According to DFT (PBEsol), BaNbNO2 (P4mm) has an energy of formation of -2.4 eV/atom.
According to DFT (PBEsol), tetragonal NiCuSn (I4/mmm, no. 139) has an energy of formation of -0.2 eV/atom.
At the DFT (PBEsol) level, hexagonal Ti₄AuAsO₂ (P-6m2, no. 187) shows an energy of formation of -1.6 eV/atom.
According to DFT-LDA, Ge2Si (I4/mcm) has an energy of formation of 0.4 eV/atom.
At the DFT (PBEsol) level, orthorhombic SrPtNi (Imma, no. 74) shows an energy of formation of -0.5 eV/atom.
At the mBEEF level, trigonal W₄V₂CN₅ (P3m1, no. 156) (remark: doubtful: it includes the strain energy of another functional's geometry) shows an energy of formation of -0.3 eV/atom.
At the DFT (PBEsol) level, trigonal CaAg₂Te₂ (P-3m1, no. 164) shows an energy of formation of -0.7 eV/atom.
According to optB88-vdW, Ta3Ir6CuAu2 (Immm) (remark: doubtful: it includes the strain energy of another functional's geometry) has an energy of formation of -0.4 eV/atom.
At the r2SCAN+D3(BJ) level, CGa4Cl6O (R3m) shows an energy of formation of -0.9 eV/atom.
At the MS-B86bl level, CsSrGaCl6 (P312) shows an energy of formation of -1.7 eV/atom.
At the SevenNet-l3i5 (machine-learned potential) level, trigonal In₆P₂AsSb₃ (P3m1, no. 156) shows an energy of formation of -0.1 eV/atom.
At the r2SCAN meta-GGA level, tetragonal Y₃PdGa₂ (P4/mmm, no. 123) shows an energy of formation of -0.8 eV/atom.
At the optPBE-vdW level, InRh2Si (P4/mmm) shows an energy of formation of -0.5 eV/atom.
At the r2SCAN meta-GGA level, trigonal SrK₂S₂ (P-3m1, no. 164) (remark: doubtful: it includes the strain energy of another functional's geometry) shows an energy of formation of -1.7 eV/atom.
At the optB88-vdW level, orthorhombic SrIn₅Pd₂ (Immm, no. 71) (remark: doubtful: it includes the strain energy of another functional's geometry) shows an energy of formation of -0.4 eV/atom.
According to MS-B86bl, SrCoSi (P4/nmm) has an energy of formation of -0.4 eV/atom.
At the DFT (PBEsol) level, tetragonal Sb₄AlN₅ (I-4m2, no. 119) (remark: doubtful: two programs disagree under PBEsol) shows an energy of formation of 0.4 eV/atom.
At the r2SCAN meta-GGA level, cubic NbFe₄Au (F-43m, no. 216) shows an energy of formation of 0.0 eV/atom.
At the DFT (PBEsol) level, La2Cu3Si (Pmm2) shows an energy of formation of -0.4 eV/atom.
At the BEEF-vdW level, orthorhombic Sc₂SiAl (Pmma, no. 51) shows an energy of formation of -0.5 eV/atom.
According to PET-OMat-S (machine-learned potential), cubic Pd₆InSn (Fm-3m, no. 225) has an energy of formation of -0.5 eV/atom.
According to MS2, tetragonal Ca₄SnP (P4/mmm, no. 123) has an energy of formation of -0.7 eV/atom.
According to DFT (PBEsol), hexagonal RuGa₂Al₆ (P-62m, no. 189) has an energy of formation of -0.2 eV/atom.
At the HSE06 hybrid DFT level, trigonal W₂Ge (P-3m1, no. 164) shows an energy of formation of 0.3 eV/atom.